VO(NH2) → V(NH2) + O (gas phase) by ωB97M-V//ωB97X-D3(BJ) (remark: not checked against measurements; unsure, as CCSD(T) disagrees) -> BDE at 0 K 6.16 eV
Si(SiH3)F → Si(SiH3) + F (gas phase) by B2GP-PLYP-D3(BJ)//ωB97X-D3(BJ) (remark: not checked against measurements) -> BDE at 0 K 5.92 eV
the gas-phase dissociation LuH2 → LuH + H by B2GP-PLYP-D3(BJ)//ωB97X-D3(BJ) (remark: not checked against measurements) -> BDE at 0 K 2.16 eV
the gas-phase dissociation GaMe(NHMe) → GaMe + NHMe by B2GP-PLYP-D3(BJ)//ωB97X-D3(BJ) (remark: not checked against measurements) -> BDE at 0 K 1.87 eV
gas-phase dissociation nBuSH → CH3CH2CH2CHSH + H, parent molecule: 1-butanethiol by r2SCAN-D4//ωB97X-D3(BJ) (remark: not checked against measurements) -> BDE at 0 K 3.72 eV
gas-phase dissociation ZnEt(SH) → Zn(SH) + C2H5 by B2GP-PLYP-D3(BJ)//ωB97X-D3(BJ) (remark: not checked against measurements) -> BDE at 0 K 2.82 eV
the gas-phase dissociation PFBr → PF + Br by r2SCAN-D4//ωB97X-D3(BJ) (remark: not checked against measurements) -> BDE at 0 K 2.97 eV
the gas-phase dissociation SiHMe(OEt)2 → SiHMe(OEt) + OEt by B2GP-PLYP-D3(BJ)//ωB97X-D3(BJ) (remark: not checked against measurements; a structure keeps a stray imaginary mode) -> BDE at 0 K 5.08 eV
gas-phase dissociation InH3(PMe3) → InH3 + PMe3 by B2GP-PLYP-D3(BJ)//ωB97X-D3(BJ) (remark: not checked against measurements) -> BDE at 0 K 0.95 eV
unimolecular gas-phase decomposition of WCl4(OH) to WCl4 + OH by PBE0-D3(BJ)//ωB97X-D3(BJ) (remark: not checked against measurements) -> BDE at 0 K 3.46 eV
gas-phase dissociation Zr(NMe2)(OH) → Zr(OH) + NMe2 by CCSD(T)//ωB97X-D3(BJ) (remark: not checked against measurements; a ground state's spin is unsure) -> BDE at 0 K 3.73 eV
the gas-phase dissociation RuH2F → RuH2 + F by B2GP-PLYP-D3(BJ)//ωB97X-D3(BJ) (remark: not checked against measurements; a species has a lower, rearranged form) -> BDE at 0 K 4.10 eV
gas-phase dissociation 1,3-C4F6 → C2F3 + C2F3, parent molecule: hexafluoro-1,3-butadiene by B2GP-PLYP-D3(BJ)//ωB97X-D3(BJ) (remark: not checked against measurements) -> BDE at 0 K 5.46 eV
MoClI → MoCl + I (gas phase) by ωB97M-V//ωB97X-D3(BJ) (remark: not checked against measurements) -> BDE at 0 K 2.56 eV
gas-phase dissociation GaMe2(NC4H8) → GaMe(NC4H8) + CH3, ligand: pyrrolidino by B2GP-PLYP-D3(BJ)//ωB97X-D3(BJ) (remark: not checked against measurements) -> BDE at 0 K 3.23 eV
the gas-phase dissociation Ga(C5Me5)Me2 → Ga(C5Me5)Me + CH3 by B2GP-PLYP-D3(BJ)//ωB97X-D3(BJ) (remark: not checked against measurements) -> BDE at 0 K 3.02 eV